Computed values

| compound | space group | system | measured | theory | shear modulus G [GPa] | elastic modulus [GPa] |
|---|---|---|---|---|---|---|
| KLiSe | P4/nmm | no spin | - | r²SCAN | 16.4 | 40.8 |
| orthorhombic Ag2CuPS4 | Pmn2_1 | - | - | r²SCAN | 20 | 55 |
| YCuO3 | Pnma | - | - | r²SCAN | 67 | 172 |
| tetragonal Mn7Fe | P4/mmm | - | - | r²SCAN | 57 | 141 |
| rhombohedral CuGePSe | R3m | - | - | r²SCAN | 35 | 91 |
| tetragonal W2OsAl2 | I4/mmm | - | - | r²SCAN | 96 | 253 |
| CuZn2InSe4 | I-42m | - | - | r²SCAN | 27 | 70 |
| orthorhombic BaTm2S4 | Pnma | - | - | r²SCAN | 38 | 96 |
| cubic RhAsSe | P2_13 | - | - | r²SCAN | 92 | 228 |
| orthorhombic HfMoAl | Imma | - | - | r²SCAN | 83 | 214 |
| monoclinic Co2VSe3 | P2_1/m | - | - | r²SCAN | 16 | 40 |
| orthorhombic ScTe3 | Cmcm | - | - | r2SCAN+D4 | 21 | 54 |
| Pd13Ge2 | P-1 | - | - | r²SCAN | 33 | 92 |
| alpha-dysprosium(III) sulfide | - | - | - | r²SCAN | 42 | 108 |
| monoclinic Ta5Pt | C2/m | - | - | r²SCAN | 82 | 220 |
| monoclinic Ba2CuO2I | P2_1/m | - | - | r²SCAN | 12 | 32 |
| Sr3CaO4 | Cmmm | - | - | r²SCAN | 63 | 156 |
| monoclinic Sc4V23CuGe24 | C2 | - | - | r²SCAN | 100 | 242 |
| tetragonal Sc2AgAl | P4/mmm | - | - | r2SCAN+rVV10 | 41 | 107 |
| orthorhombic Sc10Ge3Sb3 | Amm2 | - | - | r²SCAN | 59 | 143 |
| trigonal Ti2TaO6 | P-31m | - | - | r²SCAN | 134 | 339 |
| monoclinic Sr3W2O9 | C2/c | - | - | r²SCAN | 63 | 158 |
| verbeekite (palladium diselenide) | - | - | - | r²SCAN | 31 | 79 |
| FeB-type YbCu | - | - | - | r2SCAN+rVV10 | 25 | 66 |
| trigonal V6C5 | - | - | - | GGA-PBEsol | 189 | 457 |
| cubic lanthanum hexaboride | Pm-3m | - | Young's modulus 479 GPa (298 K) | r2SCAN+rVV10 | 141 | 337 |
| AgCuHgGeTe4 | I-4 | - | - | r²SCAN | 18 | 47 |
| tetragonal CaRh2Ge2 | I4/mmm | - | - | r²SCAN | 63 | 160 |
| monoclinic Sr2AuGe2 | C2/m | - | - | r²SCAN | 29 | 73 |
| ZrMo2O8 | P213 | - | - | r²SCAN | 30 | 82 |
| hexagonal CaAcIn | P6_3/mmc | - | - | r²SCAN | 21 | 53 |
| ZrNi4Sn | F-43m | - | - | r²SCAN | 71 | 188 |